Simulation summary

SnGeSeTe (11-20) surface (space group R3m), 10.5 Å thin film / LDA / electron affinity 4.40 eV
Ga<sub>4</sub>NP<sub>2</sub>As (010) surface (space group Cm), 7.4 Å thin film / r²SCAN / electron affinity 3.85 eV